(Nd, Al) co-substituted perovskite CaTiO₃ (6 Nd on Ca sites and 6 Al on Ti sites per 8 formula units), 1 SQS cell, stress = 0; r2SCAN+rVV10 (remark: not checked against measurements); excess energy over a mechanical mixture of 0.25 perovskite CaTiO₃ and 0.75 perovskite NdAlO₃: 60.6 meV per formula unit